First-principles data

With PBEsol, we obtain for copper-site gold (AuCu) in B1 Ca1 Cu1 Ni3 in P6/mmm, No. 191 (1 out of 6) a density of states within about 0.4 eV of the Fermi energy of 0.377 states/eV per atom.